DFT results

At the r2SCAN+rVV10//rev-vdW-DF2 level, the reaction Co(NO)* → Co* + NO* on Co/Si-terminated CoSi(100) precovered with 15.4 Si per nm² (periodic surface cell of 1.17 square nanometres) (remark: this method puts whole depositions too far uphill; the surface itself rearranges; the layer rearranges into a higher form than its reference, and a lower one may exist; the slab's lower magnetic state isn't used) shows an energy of reaction with all species adsorbed separately of -1.15 eV.
At the r2SCAN molecular dynamics level, one impact of a neutral 6.8 eV Xe atom on clean Pt(111) surface (incident axis tilted 45° from the surface normal, two top-layer Pt atoms 0.97 and 1.34 Å off axis, slab T = 0 K, depth from the top host atom (+ below, − above)) (remark: one trajectory, not a mean) shows a net potential-energy increase ΔE_p after 129 fs of 2.86 eV, a net potential-energy increase ΔE_p after 135 fs of 2.84 eV, a net potential-energy increase ΔE_p after 193 fs of 1.81 eV, a net potential-energy increase ΔE_p after 246.9 fs of 1.92 eV, a net potential-energy increase ΔE_p after 273.8 fs of 1.72 eV and a net potential-energy increase ΔE_p after 327.9 fs of 1.16 eV.
At the r²SCAN level, an interstitial O2 molecule in amorphous In-Ga oxide (In:Ga = 2:1) (at a site beside a void where it rests at charge 0 as a triplet O2 molecule, with O bonded to In at 2.46 Å, and O bonded to no metal) (remark: a learned potential made the glass; not checked against measurements, and a related check on crystals missed; one site in one model) shows a U_eff of 0.52 eV.
According to r2SCAN+rVV10, SiMeCl3 adsorbed on bare Cu(111) (molecular adsorption, coverage 1.14 nm⁻²) (remark: at best metastable, as a reacted form is lower in r2SCAN+rVV10) has a total Bader charge summed over the adsorbate atoms, net of nuclear charge of -0.03 e and a change in work function on adsorption (ΔΦ) of -0.47 eV.
At the GGA-PBEsol level, the band of the antisymmetric deformation of SiH3 bonded to N (2 modes per cell) at the reacting site after the step N-H* + SiH3(NiPr2) → N-SiH3* + HNiPr2 on β-Si3N4(0001) with 6.0 NH2 and 6.0 NH per nm² (1.5 nm² cell) (remark: not checked against measurements; the product may have lower forms; rough, from few k-points) shows an in-plane infrared intensity I_x + I_y per cell of 85 km/mol.
At the ωB97M-V//ωB97X-D3(BJ) level, the gas-phase dissociation Mo(MeCp)2 → Mo(MeCp) + MeCp (remark: not checked against measurements) shows an energy required to break the bond at T = 0 K of 5.50 eV.
At the transition-state theory on rev-vdW-DF2//r2SCAN+rVV10 level, the reaction CoCp(CO)2 → C7H4CoO2* + H* (by C-H scission; CoCp(CO)2 = dicarbonyl(cyclopentadienyl)cobalt) at a full inhibitor layer of acetylacetone (enol) (bound by Hacac → C5H7O2* + ½ H2; 2.5 per nm²) on clean Ru(0001) surface (1.57 nm² periodic slab, gas held at 10 Pa) (remark: not checked against measurements; assumes that the H is carried off; the inhibitors move aside, over an unknown barrier; with estimated vibrations) shows a log10 of the net turnover frequency in s⁻¹ at 150 °C, neglecting competing reactions of -6.6, a log10 of the net turnover frequency in s⁻¹ at 250 °C, neglecting competing reactions of -5.6 and a log10 of the net turnover frequency in s⁻¹ at 350 °C, neglecting competing reactions of -5.0.
According to r2SCAN on HSE06 geometries, Ge substituting for N (Ge_N) in gallium nitride (GaN) (charge 0, spin 1/2, about C1 symmetry, nucleus: Ge with 4 Ga at 2.24 to 2.33 Å, part of the defect and with the most spin) has a nuclear quadrupole coupling constant C_Q of ⁷³Ge of -116 MHz and a Voronoi spin population of the atom of 0.381 electrons.
At the r2SCAN ΔSCF on r2SCAN+rVV10 geometries level, a Hf atom (bonded to 4 Cl and H) of intact adsorbed HfCl4 on Si(100)-(2×1), with one H on each dimer atom (coverage 0.85 per nm²) (remark: its lab check passed, but had no case like this; its calibration, in a metal, may not carry over; less sure, as electrons probably drifted into a level that the hole pulls down; less sure for a transition metal in a compound) shows a Hf 4f7/2 core ionization energy (relative to the vacuum level of the surface with no adsorbate, calibrated using one experimental peak) of 22.47 eV.
According to scalar-relativistic LDA, an isolated pair of neutral O and Ga atoms (lowest electronic state found, head-on collision, by centre-of-mass energy) (remark: not checked against measurements) has a distance of closest approach r_0 at E = 1000 eV of 0.393 Å and a distance of closest approach r_0 at E = 3000 eV of 0.2502 Å.
According to rev-vdW-DF2, the reaction Ir(Me-amd)* → Ir* + Me-amd* on Al/Ir-terminated IrAl(110) (Me-amd: N,N'-dimethylacetamidinate) has a length of the breaking Ir-N bond in the transition state of 2.91 Å, a ν‡ (magnitude of the imaginary frequency, fixed slab) of 83 cm-1, a total net Bader charge of the adsorbed species in the TS geometry of -1.50 e and a zero-point vibrational energy correction to the forward reaction barrier of 0.02 eV.
At the r2SCAN ΔSCF on r2SCAN+rVV10 geometries level, a C atom (in C4H10Ga; bonded to 2 H, C and Ga) of reacted GaEt3 (split into C4H10Ga (on W) and C2H5 (on W)) on bare W(110) (coverage 0.88 per nm²) (remark: not checked against measurements; other products may be lower) shows a core-level C 1s binding-energy shift (relative to C bonded to 2 H, C and Ga in gaseous GaEt3, after adding the adsorbate-free surface's work function) of -0.95 eV, an initial-state part of the C 1s shift (relative to C bonded to 2 H, C and Ga in gaseous GaEt3, after adding the adsorbate-free surface's work function) of 1.26 eV and a final-state (screening) part of the C 1s shift (relative to C bonded to 2 H, C and Ga in gaseous GaEt3, after adding the adsorbate-free surface's work function) of -2.21 eV.
At the B2GP-PLYP-D3(BJ)//ωB97X-D3(BJ) level, gaseous Ru(acac)(cod) (name: (acetylacetonato)(1,5-cyclooctadiene)ruthenium) (remark: not checked against measurements) shows an IE_v of 6.86 eV, an IE_ad of 6.62 eV, an E(neutral) − E(anion) with both at the neutral equilibrium geometry of 1.27 eV, an EA_ad of 1.35 eV and a first VDE of the corresponding monoanion of 1.42 eV.
According to r²SCAN, Ni migration by the interstitial mechanism in monoclinic HfO2 (P21/c) (path: the lowest for long-range travel within one plane, charge 0) (remark: not checked against measurements) has a lowest eigenvalue of the saddle-point elastic dipole tensor relative to the orientation-averaged ground state (positive for lattice expansion) of 0.5 eV, a middle principal value of the elastic dipole difference between the transition state and the orientational average of the ground state, positive for expansion of 14.3 eV and a largest eigenvalue of ΔP_ij = P_ij(saddle) − ⟨P_ij(ground state)⟩ averaged over orientations (positive for lattice expansion) of 14.9 eV.
At the r²SCAN level, an O atom (bonded to 3 In at 2.08 to 2.38 Å) in In₂O₃ in the amorphous state (pristine structure from quench run 4) (remark: such values missed their lab check; a learned potential made the glass) shows a ¹⁷O quadrupole coupling constant (C_Q) of 3.95 MHz and an EFG asymmetry parameter η of 0.58.
At the harmonic transition-state theory on r2SCAN+rVV10//rev-vdW-DF2 level, F* + Si₃H₈* → HF* + SiH₃SiH₂SiH₂* on Si-terminated tetragonal WSi₂(112) (remark: the same calculation in rev-vdW-DF2 missed its lab check on barriers) shows a log10 of the forward rate constant in s⁻¹ at 200 °C, per site at unit coverages of -9.0, a log10 of the forward rate constant in s⁻¹ at 300 °C, per site at unit coverages of -5.4, a log10 of the forward rate constant in s⁻¹ at 400 °C, per site at unit coverages of -2.8 and a log10 of the backward rate constant in site⁻¹ s⁻¹ at 300 °C and unit coverages of 2.0.
At the RPBE//rev-vdW-DF2 level, the reaction Ni(Me-amd)* + H* → Ni* + HMe-amd* on Ni(111) (HMe-amd: N,N'-dimethylacetamidine, Me-amd: N,N'-dimethylacetamidinate) (remark: this method puts whole depositions too far uphill) shows an energy of reaction with all species adsorbed separately of 0.65 eV.
According to GGA-PBEsol, Cu substituting for Ni at the Σ7 (321)[-111] symmetric tilt grain boundary in CsCl-type NiAl (1 solute atom per 0.92 nm²) (remark: not checked against measurements) has a segregation energy at the most stable site, relative to a substitutional site in bulk NiAl (negative = favorable segregation) of -0.29 eV.
At the HSE06+D3(BJ)//r2SCAN+rVV10 level, a single P adatom on monolayer MoS2 (remark: not checked against measurements) shows an adsorption energy relative to the free atom (negative = bound) of -0.873 eV.
According to HSE06, nitrogen vacancy (V_N) in the vicinity of the Si₂N₂O/Si(001) interface (0.4 Å into the amorphous Si2N2O from interface 1, total charge +1, reaction: among the atoms of the N vacancy + H2, a step that breaks Si-Si and H-H and forms Si-H, Si-H and Si-H) (remark: one path at one site in one model; the H2 is bound to the site; not checked against measurements) has a reaction energy ΔE_r (E_FS − E_IS) of -1.83 eV.
At the B3LYP-D4/C-PCM level, the second transition state in the aqueous cleavage of the Si-O bond of Si(CH3)2-O in the ring Si(CH3)2O(SiH2O)2 (a cluster model of a low-k organosilicate) by HF (3 further explicit waters, etchant at 1 mol/L, associative path; at this point: Si-O breaks and 2 H transfers) shows a length of the Si–O bond to the leaving group of 1.963 Å and an unsigned wavenumber of the imaginary mode of 340 cm-1.
According to PBE0-D3(BJ), gaseous WBr4 has a r(W-Br) between the central atom and the ligand of 2.379 Å, a central W atomic charge from intrinsic atomic orbitals of 0.96 e and a Bader charge of the central W atom of 1.73 e.
According to HSE06 (relaxed in HSE06), interstitial N₂ in a-InGaZnO with In:Ga:Zn = 2:1:3 (at a site beside a void where it rests at charge 0 as an N2 molecule, with N bonded to Zn at 2.24 Å, Zn at 2.46 Å, and N bonded to no metal, Fermi level at the conduction band minimum, against N2 gas) (remark: a learned potential made the glass; not checked against measurements; without dispersion; one site in one model) has a ΔE_f (charge 0) of 1.95 eV.
According to B2GP-PLYP-D3(BJ)//ωB97X-D3(BJ), the gas-phase dissociative electron attachment e⁻ + Ru(acac)(CO) → Ru(CO) + acac⁻ (acac: acetylacetonato) (remark: not checked against measurements) has a thermochemical reaction threshold ΔE(0 K) of 1.09 eV.
At the harmonic transition-state theory on optB88-vdW//rev-vdW-DF2 level, the elementary step cyclo[C(C)CHCHCHCH]* + O* -> cyclo[C(C)CCHCHCH]* + OH* on the Rh(111) surface (remark: the same calculation in rev-vdW-DF2 missed its lab check on barriers) shows a log10 of the forward rate constant in s⁻¹ at 200 °C, per site at unit coverages of -3.8, a log10 of the forward rate constant in s⁻¹ at 300 °C, per site at unit coverages of -0.8, a log10 of the forward rate constant in s⁻¹ at 400 °C, per site at unit coverages of 1.3 and a log10 of the backward rate constant in site⁻¹ s⁻¹ at 300 °C and unit coverages of 5.4.
According to r2SCAN+rVV10, a single fluorine atom adsorbed on the clean α-MoO₃(010) surface (θ = 0.77 nm⁻²) has an E_def,surf of 1.47 eV, an adsorbate-surface interaction energy relative to the deformed fragments of -2.35 eV, a nonlocal dispersion contribution to the adsorption energy of -0.12 eV, a zero-point energy change upon adsorption (ΔZPE) of 0.06 eV and a highest adsorbate harmonic frequency of 499 cm-1.
According to RPBE on r2SCAN geometries, Mn substituting for Si (Mn_Si) in orthorhombic nickel monosilicide (NiSi) (Pnma, orthorhombic) (remark: not checked against measurements) has a solution energy of Mn relative to bulk Mn and bulk Si of 1.06 eV.
According to r²SCAN, an O vacancy holding one H (charge 0; with one electron trapped on metals) in In-Ga-Zn oxide (amorphous, 3:2:1 metal atomic ratio) (remark: not checked against measurements; a learned potential made the glass; such forms are almost never the stable ones; most sites may ionize in a larger cell) has a total In, Ga and H hyperfine broadening of the ESR signal (1σ), average of 7 sites of 277.6 mT, a square root of the second central moment of the full In, Ga and H EPR hyperfine pattern, minimum over 7 sites of 64.7 mT, a σ of the entire EPR pattern (In, Ga and H hfs), max of 7 sites of 525.6 mT and a 1σ scatter over 7 sites in the square root of the second central moment of the full ESR spectrum from In, Ga and H hyperfine splittings of 179.3 mT.
According to scalar-relativistic Hartree-Fock, an isolated Co⁰–Tl⁰ atom pair (lowest state found, E(AB) − E(A) − E(B)) (remark: not checked against measurements) has an interatomic potential energy U(r) at r = 0.35 Å of 7775.6 eV, an interatomic potential energy U(r) at r = 0.4 Å of 5301.3 eV, an interatomic potential energy U(r) at r = 0.45 Å of 3744.7 eV, an interatomic potential energy U(r) at r = 0.5 Å of 2707.2 eV, an interatomic potential energy U(r) at r = 0.6 Å of 1445.2 eV and an interatomic potential energy U(r) at r = 0.7 Å of 802.5 eV.
According to non-spin-polarized r2SCAN+rVV10//rev-vdW-DF2 in VASP, the reaction MoO(NH)(OH)* → Mo(NH)(OH)* + O* on β-Mo2N(001) (remark: the same calculation in rev-vdW-DF2 missed its lab check; these minima needn't be the lowest) has a forward activation energy from the local minimum immediately preceding the transition state of 0.744 eV and an E_a,rev from the local minimum directly following the TS of 0.300 eV.
At the HSE06+rVV10 on r2SCAN+rVV10 geometries level, one Ni atom on free-standing monolayer 1T-HfS2 with two S vacancies, one in each face and as close as they can be (remark: not checked against measurements) shows an activation energy for penetration of the sheet from the site where it lands of 1.52 eV.
At the ωB97M-V//PBE0-D3(BJ) level, gaseous PMe shows a spin multiplicity of the ground state of 3.